Computed values

Task: estimate the HSE06@PBE result for NaSrCO3F (space group P-6m2).
Answer: theoretical electronic band gap 5.32 eV

Q: What does GGA-PBEsol give for La2PTe (space group P4/mmm)?
A: The K_0 is 71 GPa.